Computed values

monoclinic BaYF5 (space group C2/c) by r2SCAN → net magnetic moment 0.00 μB/atom